Task: estimate the r²SCAN result for tetragonal BiSn4Ba3 [No. 140].
Answer: unscreened Drude plasma frequency ħω_p 1.86 eV, minimum Drude plasma frequency over polarization directions 1.46 eV, ħω of the lowest plasmon 10.31 eV, α_s (opaque sample) 51 %, daylight transmission at 10 nm thickness 31 % and spectral width of the hyperbolic regime 0.00 eV

Task: estimate the r²SCAN result for tetragonal Ga4Ru3Co [No. 123].
Answer: normalized volume derivative of the magnetic moment, (V/M)(dM/dV) 5.55 and bulk modulus 206 GPa

Task: estimate the r2SCAN+U result for cubic WRbCs2F6 [No. 225].
Answer: n-type DOS effective mass 0.29 m₀, 300 K effective density of conduction-band states N_C 3.9e+18 per cm³, spacing of the two lowest conduction bands in the spin channel of the CBM 1.36 eV, spin splitting between the conduction band edges 0.27 eV, hole mass 24 m₀ and m*_DOS,h 27 m₀

Q: What does r2SCAN + spin-orbit coupling give for monoclinic Pt4Pd3Fe2 [No. 12]?
A: The MAE per unit volume is 2.50 MJ/m³, the magnetic anisotropy energy (MAE) is 1.0 meV per magnetic atom, the anisotropy field B_a is 7.9 T, the magnetic hardness parameter is 2.23, the theoretical (BH)_max is 126 kJ/m³ and the spin part of the magnetisation is 0.80 T.

Q: What does r²SCAN give for orthorhombic Zn2IrBa [No. 63]?
A: The Drude plasma energy ħΩ_p is 3.91 eV, the r.m.s. Fermi speed is 4.54 ×10⁵ m/s, the resistivity–mean free path product (ρλ) is 16.3 ×10⁻¹⁶ Ω m², the ω_p,min is 2.77 eV, the ħω_p (max) is 4.76 eV and the electrical resistivity times electron mean free path (ρ·λ) for transport along the best axis is 12.3 ×10⁻¹⁶ Ω m².

Q: What does r²SCAN give for tetragonal SnAlNi6 [No. 123]?
A: The bulk elastic modulus is 192 GPa.

Task: estimate the r²SCAN result for tetragonal PdRh4Mg5 [No. 123].
Answer: maximum ρλ over the transport axes 16.8 ×10⁻¹⁶ Ω m²

Task: estimate the r²SCAN result for rhombohedral Pt3RhSb8 [No. 148].
Answer: partial DOS of Rh 4d states at E_F per eV and Rh atom 0.14, partial DOS of Pt 5d states at E_F per eV and Pt atom 0.052, partial DOS of Sb 5s states at E_F per eV and Sb atom 0.015 and partial DOS of Sb 5p states at E_F per eV and Sb atom 0.31